hydroxylated wurtzite ZnO(0001) with a bridging OH density of 5.6 × 10¹⁴ cm⁻², surface O atom (bonded to Zn, and to Ta of the adsorbate; accepting an H bond from O; 0.6 Å above the adsorbate-free surface's top heavy atom) beside reacted TaCl5 (split into Cl4Ta (on O and Zn) and Cl (on Zn)), surface concentration Γ = 0.92 nm⁻²
functional: r2SCAN ΔSCF on r2SCAN+rVV10 geometries
remark: its lab check passed, but had no case like this; the slab has an unscreened polarization field; the slab's own field lowers the top's lines by roughly 0.2 eV against the substrate's; other products may be lower
O 1s BE (vs. E_vac of the adsorbate-free surface, one-point calibration to experiment): 533.69 eV
ΔEB(O 1s) relative to the substrate line: 0.41 eV
initial-state O 1s chemical shift referenced to the substrate signal: 0.29 eV